DFT results

ScTi2N3 (space group Immm), wavelength: 633, thickness: 10; r²SCAN; lowest principal plasma energy: 5.30 eV; ratio of the two largest principal plasma energies (smaller/larger): 0.96; optical transmission window width above the lowest-energy plasmon: 0.00 eV; reflectivity R(λ = 633 nm): 71 %; −Re(ε)/Im(ε) at a wavelength of 633 nm: 2.29; L*: 63